Calculated properties

HSE06 on r²SCAN geometries run on amorphous indium zinc oxide with an atomic In:Zn ratio of 2:1, O atom (bonded to 2 In and 1 Zn; 3.32 Å from the defect) at an O vacancy with one H 2.7 Å away (charge -1; as H on metal; the missing O was bonded to 3 In and 1 Zn; the metals nearest to the vacant site are In at 1.5 Å, In at 2.1 Å, Zn at 2.2 Å, In at 2.4 Å and In at 3.7 Å) (remark: such values missed their lab check; a learned potential made the glass; it may ionize in a larger cell; metals trap two of the electrons, and in HSE06 such forms are almost never as stable as charge +1) finished: NQCC C_Q for ¹⁷O = 5.41 MHz
r²SCAN+rVV10//rev-vdW-DF2 run on reaction CH4* → CH3* + H* on Si-terminated tetragonal MoSi2(112) precovered with 6.5 CH3 per nm², in-plane cell area 1.24 nm² (remark: the same calculation in rev-vdW-DF2 missed its lab check on clean surfaces' barriers; the surface itself rearranges; the layer rearranges into a higher form than its reference, and a lower one may exist; an adsorbed state may be short-lived; the layer has a lower arrangement that the search missed; may include a further rebuilding of the surface) finished: reverse activation energy relative to the separately adsorbed products = 1.33 eV
ωB97M-V/C-PCM//B3LYP-D4 run on wet-etch step in which liquid water breaks the Si-H bond of the silicon model cluster SiH(SiH3)2-H, associative mechanism, in pure water, 6 extra water molecules treated explicitly (remark: this method missed its lab check; in ωB97M-V/SMD it lies below a neighboring minimum, so is no barrier from that side) finished: G_rel of the 1st TS (Si–O formation with 2-fold H transfer, 25 °C, separated reactants as reference) = 111.6 kJ mol⁻¹
HSE06 on r²SCAN geometries run on amorphous gallium zinc oxide with an atomic Ga:Zn ratio of 2:1, O atom (bonded to 3 Ga; 2.35 Å from the defect) at interstitial H (charge -1; as a hydroxyl; nearest metals Ga at 2.5 Å, Ga at 2.5 Å, Ga at 2.6 Å, Ga at 3.0 Å and Ga at 3.1 Å) (remark: such values missed their lab check; a learned potential made the glass; metals trap two of the electrons; includes a lasting rearrangement of the glass) finished: NQCC C_Q for ¹⁷O = 6.21 MHz